## orthorhombic C₂H₈Br₂Si₂ (space group #61)
r²SCAN+rVV10 results
c-axis electron effective mass: 0.50 m_0
electron effective mass along the b axis: 1.1 m_0
electron effective mass along [100]: 12 m_0

## tetragonal RbK₂Zn₂F₇ (space group #139)
DFT-r2SCAN results
effective mass of conduction electrons within the a–b plane: 0.49 m_0
c-axis electron effective mass: 0.57 m_0